First-principles data

- K<sub>2</sub>LiRhH<sub>6</sub> (Fm-3m, no. 225): PBEsol static permittivity 22